Compound  Space group  System  Method  Remark  Conduction-band effective mass [m₀]
AsCa$_{2}$CdSb  Cmc2$_{1}$  -  r²SCAN  -  0.16
GaIn$_{3}$O$_{16}$V$_{4}$  C2  -  SCAN+rVV10  -  2.17
Cl$_{4}$Cs$_{2}$O$_{2}$Ru  I4/mmm  -  HISS+SOC  doubtful  7.37
La5NO2SeS3  Cm  -  GGA-PBEsol  -  1.09
WMo4S10  Cm  sheet, 1 layer  rVV10  -  0.46
Al$_{3}$AsGa$_{2}$Sb$_{4}$  Cm  -  GGA-PBEsol  -  0.05
NbV3O10  P1  -  GGA-PBEsol  doubtful: it relaxed to a cell whose proportions differ from the given one's by over 8%  1.67
Mg$_{4}$O$_{16}$Te$_{3}$W  C2  -  r²SCAN  -  0.57
AlB$_{7}$Sb$_{8}$  Imm2  -  r²SCAN  -  0.22
MoS$_{2}$Te$_{2}$W  Pm  -  rVV10  doubtful  0.86
Ba$_{2}$CaO$_{4}$Sr  P4/mmm  -  DFT-LDA  -  0.48
RaI4  P-1  -  GGA-PBEsol  -  0.47
B$_{4}$PbS$_{12}$SnSr$_{2}$  P-1  -  BEEF-vdW  doubtful  0.94
HgGaAlS3Se  P1  -  r²SCAN  -  0.21
BrF$_{6}$HgP  P1  -  vdW-DF3-opt2  -  0.45
As$_{3}$Cd$_{4}$Na$_{4}$P  P-43m  -  mTASK  -  0.07
Au$_{4}$Cs$_{6}$KP$_{4}$Rb  Cm  -  GGA-PBEsol  -  0.38
ClSbTe  P3m1  -  rVV10  -  0.15
AtCoO$_{6}$Sr  P312  -  SCAN  -  1.00
AlNb$_{2}$O$_{8}$V  Cm  -  r²SCAN  doubtful  5.00
B5P2AsBiSb  P1  -  DFT-LDA  -  0.27
Br$_{6}$GePb$_{2}$  P-31m  -  vdW-DF2  -  0.42
Al$_{5}$As$_{2}$P$_{3}$  C2  -  r²SCAN  doubtful  0.32
Ti3Fe2Ru4Si3  Imm2  -  HISS+SOC  doubtful  0.43
Ca$_{2}$SrTe$_{3}$  P-3m1  -  GGA-PBEsol  -  0.34
CdPb$_{2}$SeTe$_{2}$  P3m1  -  BLYP  doubtful  0.20
MgS$_{2}$Se$_{2}$Zn$_{3}$  Pm  -  GGA-PBEsol  -  0.15
Sc$_{2}$Se$_{4}$Zn spinel  -  -  r²SCAN  -  0.22
Al$_{2}$SSe$_{2}$  Imm2  -  rMS-RPBEl  -  0.39
As$_{3}$Cl$_{3}$SSe$_{2}$  R3  -  PBEsol+D3  -  0.32
C$_{4}$GeN$_{8}$Si  P-43m  -  MS0  -  0.95
AgAsLi$_{2}$S$_{2}$Se$_{2}$  Fmm2  -  HSE  doubtful  0.52